1. thermal ALD of Mo on Mo(110) from MoF5, then chd, doses: 10 Pa for 2 s then 100 Pa for 10 s, with 5 s purges, chd: 1,3-cyclohexadiene: a mean-field microkinetic model on r²SCAN+rVV10//rev-vdW-DF2 (worse than guessing on published processes) (remark: this model missed its lab check; no growth of Mo; that may be false, as this functional puts deposition too far uphill; not yet steady) net Mo growth per cycle (100 °C) 0.00 atoms/nm²